Relaxed structures from a DFT study of a Si vacancy near the interface of Si2N2O on Si(001)

They can include metastable forms and reference structures, such as a clean host or a free molecule. Learned potentials proposed many of the starting structures, and made any amorphous part.

A periodic cell (H16N100O50Si321, charge -2), relaxed in HSE06:
487
Lattice="11.5491 11.5491 0 -11.5491 11.5491 0 -0.0578 0.2343 28.0609" pbc="T T T"
O -4.212 7.483 0.093
O 7.331 7.465 0.101
N -0.216 11.76 0.171
N 11.327 11.759 0.174
N -8.04 14.852 0.381
N 3.508 14.857 0.375
Si -5.005 11.485 0.69
Si 6.542 11.483 0.686
Si -2.042 15.44 0.745
Si -2.034 3.886 0.75
Si -5.67 7.624 0.867
Si 5.875 7.605 0.882
Si 1.376 7.725 0.937
Si -10.166 11.859 0.906
Si 1.387 11.857 0.901
Si 1.355 19.289 0.92
Si -1.84 11.627 0.992
Si 9.705 11.628 0.995
Si -6.446 15.215 0.965
Si 5.103 15.225 0.952
Si -1.087 19.321 1.042
Si -1.056 7.757 1.053
Si 2.085 3.989 1.164
Si 2.083 15.545 1.154
Si -5.59 9.634 2.108
Si 5.959 9.626 2.106
Si -9.655 9.783 2.054
Si 1.9 9.777 2.056
Si 5.819 13.339 2.135
Si -1.942 17.378 2.131
Si 5.579 5.68 2.228
Si -1.892 5.815 2.15
Si -5.733 13.334 2.15
Si 5.592 17.247 2.198
Si -2.011 2.037 2.275
Si -1.784 9.649 2.268
Si -2.015 13.587 2.269
Si -1.795 21.207 2.276
Si 1.682 2.054 2.436
Si 1.94 5.938 2.405
Si 1.678 13.608 2.423
Si 1.923 17.506 2.376
Si -7.652 9.746 3.399
Si 3.899 9.723 3.399
Si -3.899 5.789 3.466
Si -7.74 13.43 3.53
Si 3.809 13.439 3.503
Si -3.927 17.302 3.511
Si -3.759 9.597 3.578
Si 7.776 9.586 3.589
Si 0.101 9.711 3.638
Si -3.913 13.515 3.619
Si 7.632 13.516 3.612
Si -0.071 17.297 3.613
Si 0.092 21.279 3.636
Si -0.031 5.707 3.674
Si 3.83 17.463 3.7
Si -0.178 2.017 3.77
Si 3.831 5.865 3.755
Si -0.18 13.563 3.759
Si -3.869 3.917 4.915
Si -3.863 7.683 4.922
Si 0 7.725 4.949
Si -7.683 7.878 4.927
Si 3.866 7.856 4.942
Si -7.717 11.566 4.933
Si -3.851 11.556 4.925
Si 3.83 11.564 4.901
Si 7.697 11.554 4.927
Si 3.838 15.411 4.877
Si -3.879 19.218 4.941
Si -0.019 19.289 4.924
Si -0.024 0.057 5.037
Si -0.029 11.594 5.029
Si -7.709 15.362 4.959
Si -3.927 15.42 4.987
Si -0.002 3.869 5.149
Si -0.07 15.472 5.063
Si -1.943 7.734 6.311
Si 1.936 7.723 6.312
Si 5.758 7.738 6.338
Si -5.775 7.789 6.307
Si -9.629 11.6 6.34
Si -5.772 11.596 6.291
Si -1.967 11.581 6.342
Si 1.931 11.585 6.315
Si 5.755 11.577 6.274
Si 9.579 11.581 6.344
Si 1.934 15.422 6.282
Si 5.746 15.466 6.262
Si -1.948 19.283 6.31
Si 1.916 19.314 6.276
Si 1.996 3.725 6.445
Si -1.995 3.918 6.351
Si -5.846 15.32 6.404
Si -2.004 15.468 6.351
Si 5.757 13.537 7.618
Si 1.941 17.363 7.612
Si 5.732 17.381 7.638
Si 1.964 5.747 7.657
Si -1.957 5.826 7.703
Si -5.821 9.703 7.666
Si -1.981 9.666 7.696
Si 1.902 9.657 7.673
Si 5.757 9.682 7.678
Si 9.584 9.665 7.696
Si -1.963 13.534 7.673
Si 1.928 13.523 7.659
Si 9.576 13.533 7.675
Si -5.836 17.307 7.677
Si -1.967 17.376 7.704
Si 1.925 21.216 7.658
Si -9.478 13.349 7.921
Si -5.942 13.377 7.853
Si -0.026 1.975 8.992
Si -3.902 5.839 9.03
Si 0.015 5.776 9
Si -3.912 9.738 9.048
Si -0.024 9.68 9.026
Si 3.829 9.653 9.04
Si -7.728 9.988 9.027
Si -3.891 13.533 8.999
Si -0.014 13.546 8.997
Si 3.847 13.568 9.002
Si 7.652 13.55 9.019
Si -3.906 17.358 9.044
Si 0.012 17.354 8.986
Si 3.821 17.431 9.016
Si -0.003 21.255 9.017
Si 3.825 5.631 9.086
Si 7.659 9.71 9.059
Si -7.755 12.721 9.745
Si -7.728 7.908 10.244
Si 0.004 7.712 10.326
Si 3.826 7.655 10.336
Si -3.914 7.783 10.35
Si 0.013 19.288 10.316
Si -0.023 0.105 10.383
Si 0.005 3.873 10.41
Si 7.645 7.754 10.362
Si -0.017 11.641 10.363
Si -3.894 11.684 10.418
Si 3.834 11.652 10.362
Si 7.654 11.663 10.41
Si -3.903 15.424 10.421
Si -0.008 15.451 10.396
Si 3.814 15.486 10.399
Si 7.659 15.456 10.412
Si -7.744 15.167 10.463
Si -9.502 11.918 11.5
Si -5.98 11.889 11.527
Si -1.944 7.738 11.629
Si -1.929 19.286 11.63
Si 5.719 7.731 11.712
Si -5.864 7.805 11.663
Si 1.918 7.759 11.696
Si -1.936 11.66 11.72
Si 1.913 11.723 11.718
Si 9.606 11.655 11.727
Si 1.947 19.387 11.655
Si -1.936 3.897 11.759
Si 1.899 3.908 11.844
Si 5.721 11.689 11.769
Si -5.832 15.444 11.811
Si -1.944 15.445 11.757
Si 1.897 15.481 11.803
Si 5.724 15.467 11.779
Si -5.921 9.846 12.819
Si -9.583 9.907 12.798
Si -1.932 9.669 12.939
Si 1.904 9.752 12.946
Si -1.917 21.214 12.945
Si -1.979 5.87 13.05
Si 5.695 9.689 12.983
Si -1.971 17.418 13.05
Si 1.91 5.886 13.122
Si -5.8 17.381 13.115
Si 5.729 17.429 13.072
Si 1.931 17.481 13.077
Si -1.897 1.988 13.174
Si 1.86 2 13.25
Si -1.895 13.537 13.174
Si -5.817 13.569 13.239
Si 1.891 13.57 13.247
Si 5.713 13.587 13.238
Si -3.951 9.628 14.102
Si 7.673 9.56 14.199
Si 0.06 21.445 14.195
Si 3.77 9.709 14.334
Si -7.778 9.76 14.264
Si -0.006 9.836 14.272
Si -3.895 5.82 14.433
Si -0.066 6.01 14.391
Si -0.042 17.576 14.364
Si 3.848 5.816 14.505
Si -3.82 13.507 14.521
Si 7.723 13.514 14.509
Si -3.87 17.346 14.462
Si 3.849 17.388 14.483
Si -0.039 2.055 14.691
Si -7.767 13.554 14.675
Si -0.031 13.609 14.676
Si 3.787 13.554 14.695
Si -3.895 11.386 15.572
Si 7.655 11.392 15.582
Si 0.006 19.609 15.607
Si -3.982 7.822 15.653
Si 3.773 7.817 15.717
Si -0.033 8.016 15.667
Si -3.94 19.319 15.725
Si 3.77 19.409 15.665
Si -0.006 4.203 15.845
Si 0.009 15.768 15.827
Si -3.75 3.93 15.871
Si -7.758 11.466 15.882
Si -0.108 11.51 15.932
Si 3.794 11.456 15.901
Si -3.732 15.457 15.89
Si -0.108 23.058 15.92
Si 3.805 4.009 16.07
Si 3.811 15.581 16.06
Si -2.029 8.261 16.872
Si -5.713 10.711 16.874
Si 5.845 10.702 16.884
Si -1.971 19.816 16.874
Si -5.909 8.203 17.022
Si 5.656 8.186 17.049
Si 1.847 7.877 17.078
Si -2.188 11.137 17.145
Si 9.371 11.145 17.144
Si 1.857 19.443 17.054
Si -9.718 11.12 17.245
Si -5.655 15.227 17.216
Si 5.895 15.232 17.214
Si -1.834 4.457 17.287
Si 1.8 4.649 17.314
Si 1.828 11.114 17.255
Si -1.813 16.004 17.29
Si 1.806 16.209 17.305
N 1.69 6.31 18.023
N 1.905 9.457 17.983
N -2.457 9.614 18.038
N 9.111 9.618 18.034
O -2.27 12.566 17.996
O 9.294 12.57 18.003
N 1.693 17.874 18.005
N 1.906 21.011 17.976
H -1.542 3.396 18.271
N -5.465 13.752 18.259
N 6.088 13.755 18.254
H -1.488 14.948 18.272
Si -1.794 6.614 18.426
O -6.227 7.266 18.385
O 5.328 7.269 18.418
Si -1.761 18.167 18.423
O 1.496 3.51 18.483
O 1.511 15.062 18.469
N -9.609 12.216 18.605
N 1.939 12.215 18.608
N -5.245 16.246 18.621
N 6.307 16.248 18.616
Si -5.394 12.053 18.714
Si 6.156 12.055 18.716
N -3.293 7.182 19.075
N -3.272 18.735 19.054
Si 1.731 2.216 19.416
Si 5.5 5.983 19.412
Si 1.735 13.769 19.408
Si 5.499 17.541 19.396
Si -3.249 8.874 19.46
Si 8.312 8.874 19.454
Si -2.704 13.015 19.477
Si 8.848 13.016 19.481
Si -4.912 14.817 19.5
Si 6.641 14.821 19.497
N -0.531 7.062 19.612
N -6.688 11.226 19.602
N 4.861 11.224 19.602
N -0.519 18.61 19.622
Si 1.111 6.561 19.668
Si 1.662 9.46 19.685
Si -8.231 11.901 19.706
Si 3.318 11.9 19.71
Si 1.124 18.118 19.659
Si 1.666 21.013 19.678
H -3.64 6.701 19.897
O -4.73 9.405 19.932
O 6.826 9.403 19.926
N -4.055 12.037 19.872
N 7.496 12.039 19.871
H -3.631 18.242 19.865
N 4.106 5.143 19.994
O 0.091 9.661 20.047
N -8.179 13.608 19.969
N 3.374 13.609 19.963
N -3.309 14.572 19.961
N 8.239 14.571 19.967
N 4.108 16.695 19.982
O 0.094 21.211 20.045
N 2.108 7.912 20.336
N 2.116 19.466 20.33
O -1.429 12.73 20.437
O 10.117 12.727 20.447
N -9.015 10.633 20.609
N 2.534 10.63 20.612
Si 4.119 14.977 20.648
Si -0.704 8.402 20.707
Si -6.034 10.029 20.746
Si 5.52 10.023 20.742
Si -7.433 14.974 20.656
Si -0.698 19.952 20.71
N 1.333 5.324 20.781
O -5.293 6.492 20.809
O -5.843 14.68 20.84
O 5.708 14.683 20.835
N 1.344 16.875 20.768
O -5.279 18.031 20.818
N 0.803 2.499 20.933
N -2.318 8.808 20.926
N 0.806 14.053 20.923
N -2.314 20.355 20.925
Si 2.992 5.483 21.234
Si 3 17.036 21.227
N -6.818 8.608 21.435
N 4.734 8.6 21.43
Si -0.705 2.072 21.59
Si -4.054 11.893 21.586
Si 7.495 11.891 21.586
Si -0.702 13.624 21.581
Si -3.119 3.261 21.679
Si -3.116 14.813 21.673
O -1.51 3.495 21.789
Si 1.338 3.908 21.785
Si 3.081 8.137 21.799
O -1.507 15.047 21.781
Si 1.342 15.462 21.776
Si 3.08 19.689 21.797
N 3.053 3.89 21.871
N 3.059 15.443 21.865
N -5.522 11.148 21.99
N 6.028 11.144 21.988
H -3.86 4.432 22.128
Si -5.643 7.457 22.096
Si 5.909 7.452 22.098
H -3.855 15.984 22.122
O -0.046 8.161 22.179
O -0.043 19.714 22.182
Si -9.126 10.779 22.284
Si 2.425 10.777 22.287
N -2.839 10.983 22.338
N 8.709 10.98 22.339
N 3.068 6.588 22.508
Si -2.863 9.298 22.469
Si 8.687 9.295 22.468
N -3.507 13.322 22.484
N 8.039 13.318 22.487
N 3.072 18.139 22.503
N -4.373 8.469 22.736
N 7.176 8.467 22.736
O 3.616 11.716 22.75
O -10.466 11.441 22.839
O 1.084 11.436 22.842
O -7.933 11.712 22.753
N -8.976 9.254 22.983
N 2.582 9.252 22.987
N -0.798 1.422 23.21
Si -6.411 11.874 23.231
Si 5.138 11.875 23.228
N -0.794 12.974 23.202
N 0.8 4.261 23.437
Si -2.408 12.27 23.403
Si 9.137 12.265 23.407
N -6.387 13.585 23.394
N 5.162 13.586 23.391
H -5.513 14.089 23.414
H 6.036 14.09 23.414
N 0.802 15.814 23.427
N -6.163 6.389 23.462
N 5.384 6.389 23.466
H -4.74 8.783 23.633
H 6.808 8.786 23.631
Si -0.46 8.061 23.743
Si -0.464 19.61 23.743
Si 0.811 1.093 23.892
O -3.603 6.044 23.871
N -1.815 9.128 23.904
Si 0.812 12.644 23.887
O -3.608 17.587 23.876
N -1.819 20.675 23.907
Si 3.774 5.976 23.985
N -1.026 6.49 23.963
N -9.356 13.686 23.966
N 2.191 13.691 23.96
Si 3.776 17.528 23.982
N -1.031 18.039 23.959
Si -7.685 14.155 24.311
Si 3.862 14.157 24.305
N 3.491 4.319 24.441
Si -0.238 5.09 24.433
N 3.491 15.871 24.439
Si -0.241 16.638 24.422
Si -5.023 5.978 24.619
Si 2.182 9.34 24.645
Si -5.027 17.525 24.624
Si 2.174 20.891 24.64
Si 1.885 3.693 24.684
Si 1.884 15.247 24.68
Si -2.349 5.93 24.841
N 0.871 8.195 24.842
N -6.13 11.359 24.827
N 5.419 11.361 24.824
Si -2.351 17.476 24.841
N 0.867 19.741 24.839
H -9.82 10.671 24.939
H 1.745 10.672 24.942
N -3.014 11.577 24.906
N 8.529 11.572 24.909
N -1.678 4.347 25.037
N -1.677 15.894 25.032
H -6.341 10.42 25.135
H 5.215 10.421 25.132
Si -2.334 10.041 25.273
Si 9.21 10.037 25.277
O -5.011 16.043 25.277
O 6.55 16.044 25.27
N 3.203 6.792 25.401
O 0.56 12.262 25.445
N 3.205 18.345 25.397
O -10.99 12.263 25.45
O -8.124 9.3 25.746
O -5.113 7.146 25.755
O 6.435 7.145 25.76
O 3.431 9.292 25.755
N 0.693 5.5 25.868
Si 1.509 6.968 25.875
N 0.7 17.043 25.854
Si 1.51 18.515 25.867
N -7.423 13.621 25.975
N 4.125 13.622 25.97
O -3.45 9.192 26.109
O 8.098 9.187 26.118
Si -6.123 12.53 26.078
Si 5.426 12.533 26.074
N -4.677 13.508 26.148
N 6.872 13.51 26.147
O -2.651 6.677 26.25
N 1.644 3.23 26.348
O -1.128 10.488 26.275
N -1.749 13.286 26.338
N 9.797 13.284 26.337
N 1.641 14.775 26.343
O -2.652 18.222 26.252
O -1.131 22.036 26.275
Si -3.285 12.529 26.382
Si 8.262 12.528 26.382
Si -1.783 3.428 26.468
Si -0.568 12.022 26.547
Si -1.783 14.979 26.465
Si -3.852 7.715 26.604
Si 10.978 12.021 26.55
Si -4.667 15.169 26.628
Si 6.887 15.172 26.624
Si -3.854 19.258 26.612
Si 3.535 7.935 26.661
Si 3.531 19.493 26.654
Si -8.605 13.967 27.162
Si 2.944 13.967 27.156
Si 0.81 4.402 27.274
Si 0.808 15.951 27.266
N -3.167 3.874 27.393
N 1.977 7.643 27.401
N -3.169 15.421 27.386
N 1.971 19.198 27.391
O -6.092 11.672 27.469
O 5.456 11.672 27.465
O -5.751 15.75 27.631
O 5.793 15.753 27.615
N -0.751 3.976 27.71
O -6.854 8.009 27.735
O 4.695 7.992 27.747
H -1.522 8.093 27.699
N -0.755 15.537 27.706
H -1.556 19.687 27.692
O -9.149 12.548 27.797
O 2.406 12.547 27.795
N -3.403 11.832 28.012
N 8.143 11.834 28.013
